DFT results

Sr3MnHf2O9 in No. 164
functional: r²SCAN+U
magnetic moment per atom: 0.0 μB/atom

Tl2CuHgCl6 in No. 12
functional: r²SCAN+rVV10
computed direct gap E_g^dir: 1.09 eV
computed SOC-corrected band gap: 1.01 eV

CoPd3Ge4 in No. 6
functional: r2SCAN
magnetic moment per atom: 0.0 μB/atom

BaCuIn2Ge in I4mm
functional: r2SCAN
CIELAB lightness L*: 80
a* value: 0.00
b* coordinate in CIELAB colour space: -2
CIELAB chroma: 2

LaMg2Zn2In2 in No. 166
functional: r2SCAN
shear modulus: 39.6 GPa
Young's modulus of elasticity: 96.0 GPa
Poisson's coefficient ν: 0.21
density: 5.55 g/cc
bulk modulus of elasticity: 55.3 GPa
A^U: 0.06

Pd4AlSi in No. 62
functional: r2SCAN
worst-axis resistivity scaling figure of merit ρ_0 × λ: 23.3 ×10⁻¹⁶ Ω m²

Ag2MnInSe4 in No. 82
functional: r²SCAN+rVV10
electron occupation of the 4d subshell per silver atom: 9.8
DOS-weighted average of E − E_F over occupied Ag 4d states: -3.50 eV
electron occupation of the 3d subshell per manganese atom: 5.3
DOS-weighted average of E − E_F over occupied Mn 3d states: -2.89 eV
electron occupation of the 5s subshell per indium atom: 1.0
DOS-weighted average of E − E_F over occupied In 5s states: -6.39 eV

Co3InC in No. 221
functional: r2SCAN
saturation magnetization: 0.62 T
DOS spin polarization at E_F: -1 %

ordered BaPdGa0.5Al0.5 in No. 72
functional: r²SCAN+rVV10
electron occupation of the 5p subshell per barium atom: 6.0
DOS-weighted average of E − E_F over occupied Ba 5p states: -14.04 eV
electron occupation of the 4d subshell per palladium atom: 9.4
DOS-weighted average of E − E_F over occupied Pd 4d states: -3.40 eV
electron occupation of the 4s subshell per gallium atom: 1.3
DOS-weighted average of E − E_F over occupied Ga 4s states: -6.14 eV

C12H7Br3O in No. 2
functional: r²SCAN+rVV10
B/G: 2.93
longitudinal elastic wave velocity (v_l): 2.58 km s⁻¹
shear-wave speed c_s: 1.25 km s⁻¹
Debye-averaged speed of sound: 1.41 km s⁻¹
Debye temp.: 178 K
lower limit of lattice thermal conductivity: 0.51 W/(m·K)

CsTi3Si2O(PO4)6 in No. 15
functional: r²SCAN+U
P–O nearest-neighbor distance: 1.49 angstrom
Si–O nearest-neighbor distance: 1.59 angstrom
Ti–O nearest-neighbor distance: 1.92 angstrom
Cs–O nearest-neighbor distance: 3.33 angstrom

Na3Cd2NpS6 in No. 12
functional: r2SCAN
volume: 22 A^3/atom

V4O3F9 in P1
functional: r²SCAN+U
N_v at room temperature: 4.8e+20 cm⁻³
E(VB) − E(VB−1) in the spin channel of the valence-band maximum: 0.03 eV
energy offset to the valence-band maximum of the other spin channel: 0.03 eV

LaY2S3 in No. 164
functional: r2SCAN
shear modulus: 46.8 GPa
Young's modulus of elasticity: 120 GPa
Poisson's coefficient ν: 0.28
density: 5.08 g/cc
bulk modulus of elasticity: 93.0 GPa
A^U: 2.3

Zr4RhCu in P4/mmm
functional: r2SCAN
C_abs/V of a small sphere in water (400–700 nm): 14 μm²/μm³
C_abs/V of a small sphere in water (700–1350 nm): 4.7 μm²/μm³

Pt4CuZn in No. 123
functional: r2SCAN
ε_1 at 633 nm: -13
ε_2 at 633 nm: 20

MnCo4Ga3 in No. 47
functional: r2SCAN
average Bader charge of Mn: 0.55 e
average Bader charge of Co: -0.33 e
average Bader charge of Ga: 0.26 e

Ba2IrO3 in No. 71
functional: r2SCAN
imaginary part of the interband dielectric function at 3 eV: 2.9
imaginary part of the interband dielectric function at 5 eV: 2.6

C7H17Br2MnNO4 in P21
functional: r²SCAN+rVV10
largest magnetic moment from the spin density integrated over an atomic sphere: 4.19 μB
mean spin-splitting energy over the uppermost 1 eV of the occupied bands: 0.001 eV
splitting between spin-up and spin-down bands averaged over the bottom 1 eV of empty states: 0.005 eV

Cd2SiTe4 in I-42m
functional: r²SCAN+rVV10
ab-plane hole mass: 0.91 m_0
hole effective mass along the c axis: 0.50 m_0

Ra2Pb3O8 in No. 12
functional: r2SCAN
hole mass along the b-axis: 1.5 m_0
hole effective mass along the c axis: 3.5 m_0
hole effective mass perpendicular to the bc plane: 16 m_0

Sr4Ag2Zn in No. 166
functional: r2SCAN
density of electronic states at ε_F: 0.81 per eV per atom

CsHg2UI6 in No. 148
functional: r²SCAN+U
mean Bader basin volume V_Bader of Cs: 41.3 Å3
mean Bader basin volume V_Bader of Hg: 48.2 Å3
mean Bader basin volume V_Bader of U: 20.7 Å3
mean Bader basin volume V_Bader of I: 52.0 Å3

gamma-cobalt(II) orthosilicate
functional: r²SCAN+U
mean Bader basin volume V_Bader of Co: 8.5 Å3
mean Bader basin volume V_Bader of Si: 2.9 Å3
mean Bader basin volume V_Bader of O: 11.9 Å3

Sr2PtRuO6 in No. 12
functional: r2SCAN
largest magnetic moment from the spin density integrated over an atomic sphere: 1.27 μB

KLi3Np2S6 in C2/m
functional: r²SCAN shifted to the HSE06 gap
n(589 nm) at 14° from c: 2.24
refractive index at 589 nm for light polarized at 23° to a: 2.51
index of refraction along b at a wavelength of 589 nm: 2.70

SrPtGaGe2 in I-4m2
functional: r2SCAN
ΔH_f: -0.6 eV/atom

ScMgPtGa in F-43m
functional: r2SCAN
ΔH_f: -0.8 eV/atom

Pt8Si in No. 139
functional: r2SCAN
mean Bader basin volume V_Bader of Pt: 15.5 Å3
mean Bader basin volume V_Bader of Si: 10.0 Å3

SrRuSbO6 in No. 149
functional: r2SCAN
electric field gradient V_zz at O: 6.62 ×10²¹ V/m²
EFG asymmetry parameter η at the O site: 0.96
modulus of the oxygen nuclear quadrupole coupling e²Qq/h: 4.10 MHz
highest NQR transition frequency for O: 1.09 MHz

Sr2Ca3Sb4 in No. 14
functional: r²SCAN+rVV10
n-type DOS effective mass: 6.3 m_0
N_c at room temperature: 4e+20 cm⁻³
splitting between the lowest and second-lowest conduction bands: 0.00 eV
hole effective mass m_p*: 0.69 m_0
hole density-of-states effective mass: 1.1 m_0
N_v at room temperature: 3e+19 cm⁻³

manganese metastannate in No. 62
functional: r²SCAN+U
hull distance: 28 meV/atom
density: 6.41 g/cc
E_form (SOC): -1.950 eV/atom